crystal & space group & method & N(E$_{F}$) [per eV per atom] \\
\hline
orthorhombic Zr$_{3}$CoCu$_{2}$ & #65 & r²SCAN & 0.56 \\